Simulation summary

Calculations on the CCCCC adsorbate on Ru(0001) with rev-vdW-DF2 yield a q_Bader(ads) of -1.38 e, a ΔΦ upon adsorption (1 adsorbate per 1.02 nm²) of -0.07 eV and a harmonic ν_max of the adsorbate of 1615 cm-1.